* tetragonal Cd2Mg2CsP3 (P4mm, #99): AK13 mean electronic relative permittivity 6.093, long-wavelength refractive index (mean over directions) 2.469
* orthorhombic SnHfO4 (Pnc2, #30): r2SCAN+D3(BJ)-ATM mean electronic relative permittivity 4.261, long-wavelength refractive index (mean over directions) 2.064
* monoclinic ordered CuBS0.5Te1.5 (C2, #5): DFT-r2SCAN (remark: doubtful) mean electronic relative permittivity 10.57, long-wavelength refractive index (mean over directions) 3.252
* monoclinic SnIn2Al2O8 (C2/m, #12): DFT-r2SCAN mean electronic relative permittivity 3.366, long-wavelength refractive index (mean over directions) 1.835
* Rb2Cd2SSe2 (C2/m): DFT-PBEsol (remark: doubtful) mean electronic relative permittivity 5.298, long-wavelength refractive index (mean over directions) 2.302
* monoclinic Ag3C3N3Te2S (Cm, #8): DFT-PBEsol (remark: doubtful: it relaxed to a cell whose proportions differ from the given one's by over 8%) mean electronic relative permittivity 4.197, long-wavelength refractive index (mean over directions) 2.049
* tetragonal CaCsBrCl2 (P4/mbm, #127): DFT-r2SCAN mean electronic relative permittivity 2.724, long-wavelength refractive index (mean over directions) 1.651, birefringence (extraordinary less ordinary index) 0.016
* tetragonal SbPO5 (P4/nmm, #129): AK13 mean electronic relative permittivity 3.187, long-wavelength refractive index (mean over directions) 1.785, birefringence (extraordinary less ordinary index) -0.012